Simulation summary

Q: What does r2SCAN+rVV10 give for a surface Ga atom (bonded to 5 O; 4.4 Å below the adsorbate-free surface's top heavy atom) beside intact adsorbed Pt(MeCp)Me3 on amorphous InGaZnO4 with 6.9 OH per nm² (coverage 0.86 per nm²) (remark: one small patch, and a learned potential made the glass; the surface is metastable, as it has a lower form; partly dissociated, with a bond stretched by over 18%; a bond of the surface opens)?
A: The shortest bond length Ga-O is 1.86 Å and the longest bond length Ga-O is 2.02 Å.